Calculated properties

## plutonium silicide PuSi3 (space group Pm-3m)
r2SCAN results
remark: not the ground state; doubtful; without LO-TO splitting
highest optical phonon frequency at Γ: 275 1/cm

## calcium mercury germanide CaHgGe (space group P6_3/mmc)
PET-OMat-S (machine-learned potential) results
remark: without LO-TO splitting
highest optical phonon frequency at Γ: 183 1/cm

## ordered Mo3Sn0.5Ge0.5 (space group P4/mmm)
PBEsol results
remark: without LO-TO splitting
highest optical phonon frequency at Γ: 245 1/cm

## C6H14O5 (space group C2), at 4.5 GPa
PET-OMat-S+D3(BJ) (machine-learned potential) results
remark: without LO-TO splitting
highest optical phonon frequency at Γ: 3080 1/cm

## Al4Se3S2 (space group C2/m)
PET-OMat-S (machine-learned potential) results
remark: without LO-TO splitting
highest optical phonon frequency at Γ: 359 1/cm

## Ge2Si2C (space group Imm2)
PET-OMat-S (machine-learned potential) results
remark: without LO-TO splitting
highest optical phonon frequency at Γ: 577 1/cm

## NbNi intermetallic (space group P4/mmm)
LDA results
remark: without LO-TO splitting
highest optical phonon frequency at Γ: 244 1/cm

## yttrium indium lead chloride YInPbCl6 (space group P312)
SevenNet-0 (machine-learned potential) results
remark: without LO-TO splitting
highest optical phonon frequency at Γ: 235 1/cm

## Pt5Al3 intermetallic (space group Cmmm)
PBEsol results
remark: without LO-TO splitting
highest optical phonon frequency at Γ: 370 1/cm

## NbVO5 (space group P4/nmm)
PET-MAD-S 1.6 (machine-learned potential) results
remark: without LO-TO splitting
highest optical phonon frequency at Γ: 969 1/cm

## ordered Ge4BiAs0.5P1.5 (space group Pm)
MACE-MPA-0 (machine-learned potential) results
remark: without LO-TO splitting
highest optical phonon frequency at Γ: 204 1/cm

## ScAsS4 (space group I-4)
PBEsol results
remark: without LO-TO splitting
highest optical phonon frequency at Γ: 399 1/cm

## cesium sodium iron bromide Cs2NaFeBr6 (space group Fm-3m)
PBEsol results
remark: not the ground state; without LO-TO splitting
highest optical phonon frequency at Γ: 178 1/cm

## CrFe4Ni3 (space group C2)
PET-OMat-S (machine-learned potential) results
remark: without LO-TO splitting
highest optical phonon frequency at Γ: 278 1/cm

## Co5Pd2Ni (space group R3m)
PET-OMat-S (machine-learned potential) results
remark: without LO-TO splitting
highest optical phonon frequency at Γ: 276 1/cm

## FeRh4AuGa2 (space group P4/mmm)
PET-OMat-S (machine-learned potential) results
remark: doubtful: it relaxed to a cell whose proportions differ from the given one's by over 8%; without LO-TO splitting
highest optical phonon frequency at Γ: 238 1/cm

## cesium lutetium telluride CsLuTe2 (space group P6_3/mmc)
CAM-B3LYP+SOC results
remark: without LO-TO splitting
highest optical phonon frequency at Γ: 158 1/cm

## C30H36Br2N2O4 (space group P-1), at 1 GPa
r2SCAN+D3(BJ) results
remark: without LO-TO splitting
highest optical phonon frequency at Γ: 3215 1/cm

## FeRhNi4 intermetallic (space group Amm2)
PET-OMat-S (machine-learned potential) results
remark: without LO-TO splitting
highest optical phonon frequency at Γ: 278 1/cm

## ScSiTe3 (space group R-3)
SevenNet-0+D3(BJ) (machine-learned potential) results
remark: without LO-TO splitting
highest optical phonon frequency at Γ: 443 1/cm

## Cu7Fe intermetallic (space group Fm-3m)
MACE-MPA-0 (machine-learned potential) results
remark: not the ground state; without LO-TO splitting
highest optical phonon frequency at Γ: 240 1/cm

## Sc4PtNi2Al intermetallic (space group R-3m)
PBEsol results
remark: without LO-TO splitting
highest optical phonon frequency at Γ: 326 1/cm

## Ta3Pd2PtIn3 intermetallic (space group P-62m)
MACE-MPA-0 (machine-learned potential) results
remark: without LO-TO splitting
highest optical phonon frequency at Γ: 187 1/cm

## ordered Cd0.5Zn0.5Se0.5Te0.5 (space group R3m)
LDA results
remark: without LO-TO splitting
highest optical phonon frequency at Γ: 202 1/cm